Computed values

AgLaPt$_2$Al$_2$ intermetallic (space group No. 164) | GGA-PBEsol | computed band gap 0.00 eV
YLuAg2Te4 (space group P-3m1), 1 + 1 superlattice | GGA-PBEsol | bulk modulus 59 GPa
Cd3Zn3SeSTe4 (space group P1), 2 + 2 superlattice | r2SCAN meta-GGA | formation energy from the elements -0.60 eV/atom
U2CuAuSn2 (space group P-3m1), 2 + 2 superlattice | MACE-MPA-0 (machine-learned potential) | formation energy from the elements -0.11 eV/atom
Ir$_2$PtNi intermetallic (space group No. 119) | r2SCAN meta-GGA | crystal density 19.49 g/cm^3 | mean nearest-neighbour distance 2.677 Å | a-axis length 3.786 Å | lattice constant c 7.585 Å | average distance from Pt to its 12 nearest neighbors 2.679 Å
tetragonal scheelite BVO | r2SCAN meta-GGA (remark: doubtful: two programs disagree under PBEsol) | optical constant k at λ = 589 nm 0.000
Mn4FeCoGe2 (space group P-4m2), 1 + 1 superlattice | optB86b-vdW (remark: doubtful) | electronic density of states near the Fermi level (within about 0.4 eV) 0.707 states/eV per atom | maximum spin magnetic moment on a single atom 2.482 μB
SrCaPd4Al2 (space group P21/m), 2 + 2 superlattice | MACE-MPA-0 (machine-learned potential) | volume 21.6 Å^3/atom
Mg$_2$ZrTiO$_6$ (magnesium zirconium titanium oxide) (space group No. 146), (1,1) superlattice | SCAN (remark: doubtful: it includes the strain energy of another functional's geometry) | formation energy from the elements -3.38 eV/atom
ordered Sr$_{0.5}$Ca$_{0.5}$Ir (space group No. 26) | PET-OMAD-S (machine-learned potential) | volume 25.6 Å^3/atom
ordered Mg$_{0.5}$Cd$_{0.5}$Te (space group No. 59), (2,2) superlattice | GGA-PBEsol | volume 26.4 Å^3/atom
Mn$_2$Cu$_5$Ni$_5$ intermetallic (space group No. 25), (1,1) superlattice | HSE06 hybrid DFT (remark: not the ground state) | electronic density of states near the Fermi level (within about 0.4 eV) 0.311 states/eV per atom | spin polarization near E$_F$ -28.00 % | maximum spin magnetic moment on a single atom 4.173 μB
RuWCo$_2$ intermetallic (space group No. 25), (1,1) superlattice | DFT-LDA | magnetic moment per atom 0.00 Bohr magnetons per atom
ordered Cr$_4$In$_{0.5}$Ga$_{0.5}$ (space group No. 83), (1,1) superlattice | r2SCAN-L (remark: not the ground state; doubtful) | R(589 nm) 64.29 % | index of refraction n for 589 nm light 5.002 | optical constant k at λ = 589 nm 4.472 | index of refraction n for 193 nm light 1.577 | optical constant k at λ = 193 nm 2.406
MnCoSi (manganese cobalt silicide) (space group No. 194) | DFT-LDA | formation energy from the elements -0.46 eV/atom
AlCo$_2$ intermetallic (space group No. 227) | PBEsol+DMFT | computed band gap 0.00 eV